When GaSb (F-43m) (in shear on (111) along [11-2], other stresses relaxed) is calculated with RPBE (remark: the same calculation in r2SCAN missed its lab check), the ideal shear strength (first maximum of the true stress) is 3.39 GPa. When the reaction CH3OH* → CH2OH* + H* on Ir(211) precovered with 1.6 (EtCp) per nm² (1.82 nm² cell) is calculated with r2SCAN+rVV10//rev-vdW-DF2 (remark: the same calculation in rev-vdW-DF2 missed its lab check on clean surfaces' barriers; the barrier may be too high, as the path starts above the reactants' lowest state; the clean surface's cell may differ in width), the ΔEa,app (covered − clean), with gas-phase reference states is 0.24 eV. When I(i) in Ni2Al3 (P-3m1) (minimum-energy configuration, I_Al plus kicked-out Al, I coordination 6 Ni + 6 Al, off-lattice host Al) is calculated with DFT-r2SCAN, the minimum I-Ni distance is 2.49 angstrom, the minimum I-Al distance is 2.96 angstrom and the off-center displacement of I from the vacancy at the nearest ideal Al site is 0.03 angstrom. When Be on Zr's site in HfZrO4 (Cmmm) (with the pure elements as reservoirs) is calculated with DFT-HSE06 (remark: a hybrid suits this metal reservoir poorly; not checked against measurements), the E_form (EF at midgap) is 5.79 eV, the defect charge state q (EF at midgap) is -2 e, the E_f(q = +3, EF = E_VBM) is 5.36 eV, the E_f(q = +2, EF = E_VBM) is 6.16 eV and the E_f(q = -2, EF = E_VBM) is 11.14 eV. We ran HSE06 on r2SCAN geometries on S-doped AlSb (F-43m, 6.25% of Sb sites substituted, 1.1×10²¹ cm⁻³) (non-SOC calculation, ordered array of charge-neutral dopants, undoped r2SCAN+rVV10 cell parameters) (remark: not checked against measurements; its carriers are neither clearly free nor bound; the conduction band edge is ill-defined) and found that its energy of the lowest split conduction-band-edge level in the doped crystal relative to the undoped edge is -0.216 eV, its unfolding weight of the lowest-energy CBM sublevel is 45 %, its ΔE of the second-lowest split CBM level (doped minus undoped) is 0.049 eV and its unfolded spectral weight of the second-lowest component of the split conduction band minimum is 48 %. When vacancy-mediated sodium diffusion in Ti2N (P4_2/mnm) (Ti sublattice, paired with V_Ti, rich limits at the elemental references or the onset of spontaneous vacancy formation, other compounds not considered) is calculated with RPBE on r2SCAN geometries (remark: the same calculation in r2SCAN missed its lab check; diffusion in real samples may be far faster), the Q with thermal equilibrium vacancies (Ti-rich limit) is 5.37 eV and the Q with thermal equilibrium vacancies (N-rich limit) is 3.60 eV. When the reaction CH3CH(CH3)NCH* → CH3C(CH3)NCH* + H* on Al-terminated NiAl(100) is calculated with harmonic transition-state theory on r2SCAN+rVV10//rev-vdW-DF2 (remark: the same calculation in rev-vdW-DF2 missed its lab check on barriers), the log10 of the forward rate coefficient in s⁻¹ at 200 °C is 2.7, the log10 of the forward rate coefficient in s⁻¹ at 300 °C is 4.5, the log10 of the forward rate coefficient in s⁻¹ at 400 °C is 5.7 and the log10 of the reverse rate constant in s⁻¹ at 300 °C, per site at unit coverages is 7.4. When the Cu(Zn)-S(O) complex in ZnO (charge +2, C1 symmetry, local vibrational mode: the 3rd highest of 3 found about its light atoms, mostly of atoms other than the defect's S, in a phonon gap) is calculated with DFT-r2SCAN (remark: its lab check passed, but had no case like this), the vibrational isotope shift Δν in the harmonic approximation with the defect's S changed from ³²S to ³⁴S is -0.8 cm⁻¹ and the Δω_harm (¹⁶O → ¹⁸O at an O site 1.66 Å from the defect S) is -9.1 cm⁻¹. We ran LC-ωPBE-D3(BJ)/SMD//B3LYP-D4 with no outer waters on the ligand substitution [Hg(C2H7NO)(H2O)3]²⁺ + C2H7NO ⇄ [Hg(C2H7NO)2]²⁺ + 3 H2O in aqueous medium (ligand, in any protonation state: ethanolamine) (remark: the same calculation in ωB97M-V/SMD missed its lab check; the method's mean absolute error on like measurements is 10.4 log units) and found that its decadic logarithm of the complexation constant at 25 °C is 17.2. We ran PBEsol on r2SCAN geometries on Hf-site Ru in amorphous Hf41Si11N48 (site-averaged) (remark: not checked against measurements; a learned potential made the glass; some hops don't start from their lowest state; sites were chosen for an easy hop of the host's atom) and found that its solute–vacancy binding energy for an adjacent Hf vacancy (positive = attraction) is -0.58 eV. When the gas-phase dissociative ionization e⁻ + La(SiMe3)Cl2 → LaCl2 + SiMe3⁺ + 2 e⁻ is calculated with r2SCAN-D4//ωB97X-D3(BJ) (remark: not checked against measurements), the Eth (thermochemical, 0 K) is 8.43 eV. When a C atom (in C10H24N3W; bonded to N and 3 C; one of 2 alike) of the adsorbed product of the step W(NtBu)2(NMe2)2 → W(NtBu)2(NMe2)* + NMe2* on bare TiN(100) (coverage 0.86 per nm²) is calculated with RPBE ΔSCF on r2SCAN+rVV10 geometries (remark: its lab check passed, but had no case like this; the product may have lower forms; the hole is probably overscreened in this small cell; a charge-transfer final state, so the main line may lie higher), the C 1s core-level binding energy relative to EF (calibrated against one experimental peak) is 286.77 eV. We ran RPBE//rev-vdW-DF2 on the reaction chd* → cyclo[CH2CHCHCHCHCH]* + H* on Mo(110) precovered with 3.6 PF3 per nm² (1.12 nm² cell, chd: 1,3-cyclohexadiene) (remark: any barrier to entering the layer is left out) and found that its transition-state level on the energy profile, with the gas-phase reactant as zero is -0.15 eV. When the surface reaction Si2H6(ads) → 2 SiH3(ads) on Si-terminated C54-TiSi2(111) with 10.3 CH3 per nm² coadsorbed (A = 1.36 nm²) is calculated with harmonic transition-state theory on r2SCAN+rVV10//rev-vdW-DF2 (remark: the same calculation in rev-vdW-DF2 missed its lab check on clean surfaces' barriers; the surface itself rearranges; the layer rearranges into a lower form than its reference; an adsorbed state may be short-lived; the layer has a lower arrangement that the search missed; the barrier may be too high, as the path starts above the reactants' lowest state; the program warned about an electronic state; counts from the reactant's rearranged layer; the top may be too high, as its layer is in a higher form than the reactant's; may include a further rebuilding of the surface; the barrier may be too low, as DFT didn't follow the whole path), the log10 of the forward rate coefficient in s⁻¹ at 200 °C is -21.5, the log10 of the forward rate coefficient in s⁻¹ at 300 °C is -15.0 and the log10 of the forward rate coefficient in s⁻¹ at 400 °C is -10.4. We ran PBEsol on r2SCAN+rVV10 geometries on ferroelectric t-KNbO3(001) (P4mm) between (001)-oriented iron plates with no voltage across them (abrupt interfaces, bcc Fe metal strained to match a single-domain, KO-terminated film of 17 cation planes) (remark: not checked against measurements; sensitive to the k-mesh; carriers spilled into the film in r2SCAN+rVV10, so barriers and fields reflect a pinned band edge, not the interface) and found that its internal electric field along the film normal (positive along the polarization) is -2.2 MV/cm. We ran DFT-r2SCAN on an interstitial Be atom in organosilicate glass (SiCOH) with 25% CH2 bridges (averaged over the lowest-energy site in each cell) (remark: not checked against measurements; the glass is a bond-switching model) and found that its E(2+/0) - E_VBM is 2.09 eV.